{"compound": "hexagonal Gd2O3 (0001)", "space_group": "P-3m1", "system": "6.0 Å slab", "method": "DFT (PBE)", "mean nearest-neighbour distance [angstrom]": 2.330, "extent of the slab's atomic coordinates along the surface normal [angstrom]": 4.272, "shortest interatomic distance [angstrom]": 2.256}
{"compound": "wurtzite BeO", "space_group": "P63mc", "system": "(10-10) surface, 7.0 Å film", "method": "DFT (PBEsol)", "mean nearest-neighbour distance [angstrom]": 1.567, "extent of the slab's atomic coordinates along the surface normal [angstrom]": 5.365, "shortest interatomic distance [angstrom]": 1.502}
{"compound": "ordered Mg0.5Zn0.5S (11-20)", "space_group": "R3m", "system": "3.9 Å slab", "method": "DFT (PBEsol)", "mean nearest-neighbour distance [angstrom]": 2.264, "extent of the slab's atomic coordinates along the surface normal [angstrom]": 2.380, "shortest interatomic distance [angstrom]": 2.224}
{"compound": "WGeSi (100)", "space_group": "C2/m", "system": "8.0 Å slab", "method": "DFT (PBEsol)", "mean nearest-neighbour distance [angstrom]": 2.589, "extent of the slab's atomic coordinates along the surface normal [angstrom]": 6.881, "shortest interatomic distance [angstrom]": 2.527}
{"compound": "FeSi-type OsSi (001)", "system": "12.0 Å slab", "method": "DFT (PBE)", "mean nearest-neighbour distance [angstrom]": 2.384, "extent of the slab's atomic coordinates along the surface normal [angstrom]": 10.82, "shortest interatomic distance [angstrom]": 2.315}
{"compound": "InAl3", "space_group": "Pmmm", "system": "(110) surface, 4.8 Å film", "method": "DFT (PBE)", "mean nearest-neighbour distance [angstrom]": 2.912, "extent of the slab's atomic coordinates along the surface normal [angstrom]": 2.810, "shortest interatomic distance [angstrom]": 2.845}
{"compound": "ordered PbS0.5Se0.5 (11-20)", "space_group": "R-3m", "system": "8.5 Å slab", "method": "DFT (PBEsol)", "mean nearest-neighbour distance [angstrom]": 2.756, "extent of the slab's atomic coordinates along the surface normal [angstrom]": 6.313, "shortest interatomic distance [angstrom]": 2.721}
{"compound": "CrLiCsO4 (110)", "space_group": "F-43m", "system": "14.5 Å slab", "method": "DFT (PBE)", "remark": "doubtful", "mean nearest-neighbour distance [angstrom]": 1.905, "extent of the slab's atomic coordinates along the surface normal [angstrom]": 13.95, "shortest interatomic distance [angstrom]": 1.622}
{"compound": "ordered Mg0.8Zn0.2O (010)", "space_group": "Immm", "system": "8.4 Å slab", "method": "DFT (PBEsol)", "mean nearest-neighbour distance [angstrom]": 2.097, "extent of the slab's atomic coordinates along the surface normal [angstrom]": 6.454, "shortest interatomic distance [angstrom]": 2.075}
{"compound": "fcc Pd (111)", "system": "11.2 Å slab", "method": "DFT (PBEsol)", "mean nearest-neighbour distance [angstrom]": 2.739, "extent of the slab's atomic coordinates along the surface normal [angstrom]": 8.947, "shortest interatomic distance [angstrom]": 2.735}
{"compound": "Hf3ZrN4", "space_group": "Imm2", "system": "(100) surface, 4.8 Å film", "method": "DFT (PBE)", "mean nearest-neighbour distance [angstrom]": 2.112, "extent of the slab's atomic coordinates along the surface normal [angstrom]": 3.053, "shortest interatomic distance [angstrom]": 2.050}
{"compound": "PdFe (10-10)", "space_group": "R-3m", "system": "4.6 Å slab", "method": "DFT (PBEsol)", "mean nearest-neighbour distance [angstrom]": 2.458, "extent of the slab's atomic coordinates along the surface normal [angstrom]": 3.491, "shortest interatomic distance [angstrom]": 2.349}
{"compound": "Ti (001)", "space_group": "Fm-3m", "system": "14.2 Å slab", "method": "DFT (PBEsol)", "mean nearest-neighbour distance [angstrom]": 2.796, "extent of the slab's atomic coordinates along the surface normal [angstrom]": 11.96, "shortest interatomic distance [angstrom]": 2.748}
{"compound": "tetragonal MoO2 (100)", "system": "4.7 Å slab", "method": "DFT (PBE)", "mean nearest-neighbour distance [angstrom]": 1.911, "extent of the slab's atomic coordinates along the surface normal [angstrom]": 4.308, "shortest interatomic distance [angstrom]": 1.904}
{"compound": "SnCu2Ag (100)", "space_group": "Pmmn", "system": "8.8 Å slab", "method": "DFT (PBEsol)", "mean nearest-neighbour distance [angstrom]": 2.617, "extent of the slab's atomic coordinates along the surface normal [angstrom]": 6.966, "shortest interatomic distance [angstrom]": 2.516}
{"compound": "rock-salt TiN (001)", "system": "10.6 Å slab", "method": "DFT (PBE)", "mean nearest-neighbour distance [angstrom]": 2.081, "extent of the slab's atomic coordinates along the surface normal [angstrom]": 8.629, "shortest interatomic distance [angstrom]": 2.011}